Calculated properties

| Crystal | Space group | System | Method | Remark | ⁷³Ge Fermi contact hyperfine interaction [MHz] | b(⁷³Ge) (hyperfine tensor with A∥ = a + 2b) [MHz] |
|---|---|---|---|---|---|---|
| diamond-cubic Ge | Fd-3m | vacancy of Ge next to a vacancy of Ge, at the measured lattice, charge -2, spin 1, about C2h symmetry, nucleus: Ge with 4 Ge at 2.45 to 2.52 Å, 2.52 Å from the atom with the most spin, mean of 4 alike | r²SCAN on HSE06 geometries | the ground state is unsure; probably depends on the cell's size; the isotropic part lacks core polarization | -6.43 | -1.01 |
| zinc-blende Si₀.₅Ge₀.₅ | - | vacant germanium site paired with a vacant silicon site, an ordered alloy, charge -1, spin 1/2, about C1 symmetry, nucleus: Ge with 3 Si at 2.41 to 2.49 Å, 3.61 Å from the atom with the most spin | DD-PBE0 on HSE06 geometries | the ground state is unsure; sensitive to the k-mesh; rough, as it's sensitive to the k-mesh; the isotropic part lacks core polarization | -155 | -7.11 |
| rutile germanium dioxide | P4₂/mnm, No. 136 | substitutional nitrogen impurity at the oxygen site paired with a vacant oxygen site, charge +2, spin 1/2, about C2v symmetry, nucleus: Ge with 5 O at 1.85 to 1.87 Å and 1 N at 2.11 Å, 2.11 Å from the atom with the most spin | r²SCAN on HSE06 geometries | the isotropic part lacks core polarization | 5.88 | 0.33 |
| diamond cubic silicon | - | substitutional germanium impurity paired with an iron interstitial defect, charge +1, spin 3/2, about Cs symmetry, nucleus: Ge with 4 Si at 2.39 to 2.43 Å and 1 Fe at 2.83 Å, part of the defect, 2.83 Å from the atom with the most spin | PBEsol on HSE06 geometries | the isotropic part lacks core polarization | -2.61 | 0.27 |